First-principles data

crystal, system, functional, remark, thermochemical threshold energy at 0 K [eV]
the gas-phase dissociative electron attachment e⁻ + CuCp(NH3) → Cu(NH3) + Cp⁻, -, B2GP-PLYP-D3(BJ)//ωB97X-D3(BJ), not checked against measurements, 1.52
dissociation of an isolated AlF2(NH2) molecule into AlF(NH2) and F⁻ upon capture of a free electron, -, CCSD(T)//ωB97X-D3(BJ), not checked against measurements, 3.48
gas-phase dissociative electron attachment e⁻ + GeMe2Br2 → GeMe2Br + Br⁻, -, ωB97M-V//ωB97X-D3(BJ), not checked against measurements, 0.33
gas-phase ion-pair formation e⁻ + SiH2(OMe2) → SiH(OMe2)⁺ + H⁻ + e⁻, -, CCSD(T)//ωB97X-D3(BJ), not checked against measurements, 8.47
the gas-phase dissociative electron attachment e⁻ + GeH2(CO) → GeH(CO)⁻ + H, -, r2SCAN-D4//ωB97X-D3(BJ), not checked against measurements, 1.23
gas-phase ion-pair formation e⁻ + SbH2(NMe2) → SbH2⁻ + NMe2⁺ + e⁻, -, B2GP-PLYP-D3(BJ)//ωB97X-D3(BJ), "not checked against measurements; a ground state's spin is unsure; the ion is taken intact, though it has a lower isomer", 9.62
electron-attachment-induced NC4H8 loss from gas-phase SnCl3(NC4H8) giving SnCl3⁻, ligand: pyrrolidino, PBE0-D3(BJ)//ωB97X-D3(BJ), not checked against measurements, -1.69
the gas-phase dissociative electron attachment e⁻ + InF2(OH) → InF2 + OH⁻, -, r2SCAN-D4//ωB97X-D3(BJ), not checked against measurements, 1.63
IrBr4⁺ formation from gas-phase IrOBr4 (e⁻ + IrOBr4 → IrBr4⁺ + O + 2e⁻), -, r2SCAN-D4//ωB97X-D3(BJ), not checked against measurements, 11.94
gas-phase dissociative ionization e⁻ + SnF4(py) → SnF4 + pyridine⁺ + 2 e⁻, py: pyridine, ωB97M-V//ωB97X-D3(BJ), not checked against measurements, 10.42
Cl⁻ + Al(GeH3)Cl⁺ ion-pair channel of gas-phase Al(GeH3)Cl2 under electron impact, -, r2SCAN-D4//ωB97X-D3(BJ), not checked against measurements, 8.28
the gas-phase dissociative ionization e⁻ + CoF2 → CoF + F⁺ + 2 e⁻, -, r2SCAN-D4//ωB97X-D3(BJ), not checked against measurements; a ground state's spin is unsure, 22.84
"process e⁻ + SeCl(SH) → SeCl + SH⁻ (dissociative attachment, gas phase)", -, ωB97M-V//ωB97X-D3(BJ), not checked against measurements, 0.08
the gas-phase dissociative ionization e⁻ + BHBr → BH⁺ + Br + 2 e⁻, -, r2SCAN-D4//ωB97X-D3(BJ), not checked against measurements, 13.57
the gas-phase dissociative electron attachment e⁻ + InMe2Et → InMe2⁻ + C2H5, -, B2GP-PLYP-D3(BJ)//ωB97X-D3(BJ), not checked against measurements, 1.18
reaction BBr(g) + e⁻ → B⁺(g) + Br⁻(g) + e⁻, -, r2SCAN-D4//ωB97X-D3(BJ), not checked against measurements, 9.88
gas-phase dissociative ionization e⁻ + BH(NEt2) → B(NEt2) + H⁺ + 2 e⁻, -, B2GP-PLYP-D3(BJ)//ωB97X-D3(BJ), not checked against measurements, 16.57
SiClBr + O⁺ + 2e⁻ channel in the electron ionization of gas-phase SiOClBr, -, PBE0-D3(BJ)//ωB97X-D3(BJ), not checked against measurements, 19.15
gas-phase ion-pair formation e⁻ + SiCpMe2 → SiMe2⁺ + Cp⁻ + e⁻, -, PBE0-D3(BJ)//ωB97X-D3(BJ), not checked against measurements, 7.99
gas-phase dissociative electron attachment e⁻ + MoO2Et → Mo(O)Et + O⁻, -, ωB97M-V//ωB97X-D3(BJ), not checked against measurements, 5.18
the gas-phase dissociative electron attachment e⁻ + AlCp → Al + Cp⁻, -, r2SCAN-D4//ωB97X-D3(BJ), not checked against measurements, 2.21
gas-phase dissociative ionization e⁻ + Ta(NtBu)Cl3 → TaCl3⁺ + NtBu + 2 e⁻, -, B2GP-PLYP-D3(BJ)//ωB97X-D3(BJ), not checked against measurements, 14.15
F⁻ + OF⁺ ion-pair channel of gas-phase OF2 under electron impact, -, CCSD(T)//ωB97X-D3(BJ), not checked against measurements, 10.97
gas-phase dissociative ionization e⁻ + SiMe3(NEt2) → SiMe2(NEt2) + CH3⁺ + 2 e⁻, -, ωB97M-V//ωB97X-D3(BJ), not checked against measurements, 13.68